Calculated properties

optB88-vdW gives Ge substituting for Sb in Sc4BiSb2 (I-42d) (1 in 8) an average DOS within approximately ±0.4 eV of the Fermi level of 0.972 states/eV per atom.

HISS predicts that Ga substituting for Al (site 1 of 2) in YNi2Al3 (P6/mmm) (1 in 18) has an average DOS within approximately ±0.4 eV of the Fermi level of 0.329 states/eV per atom.

r2SCAN gives a neutral Zr monovacancy (next to 3 Ni, 6 Si and 5 Zr) in Zr$_4$NiSi$_4$ (C2/m, #12) (27-atom cell) (remark: doubtful: the average over energy may be far from the value at the Fermi level itself, and can even change the other way) an average DOS within approximately ±0.4 eV of the Fermi level of 0.452 states/eV per atom.

PBEsol gives substitutional Al on the Mg site in Mg$_2$Sc$_2$Ir$_4$B (I4/mmm, #139) (1 in 8) an average DOS within approximately ±0.4 eV of the Fermi level of 0.303 states/eV per atom.

PBEsol gives W substituting for Mo in ZrMoSi (Pnma) (12.5% W) an average DOS within approximately ±0.4 eV of the Fermi level of 0.461 states/eV per atom.

LDA gives substitutional Mn on the Mg site in MgLa$_2$N$_2$ (I4/mmm, #139) (1 in 5) an average DOS within approximately ±0.4 eV of the Fermi level of 0.347 states/eV per atom, a spin polarization near the Fermi level of -12.09 %, a net spin magnetic moment per cell of 3.595 Bohr magnetons and a largest on-site spin moment of 3.736 Bohr magnetons.

PBEsol predicts that a neutral Nb-on-In antisite defect in Nb$_2$Ru$_3$In (P4/mmm, #123) (24-atom cell) has an average DOS within approximately ±0.4 eV of the Fermi level of 1.019 states/eV per atom.

HSE12s gives neutral interstitial He in SrCuP (P$\bar{6}$m2, #187) (24-atom cell) an average DOS within approximately ±0.4 eV of the Fermi level of 0.086 states/eV per atom.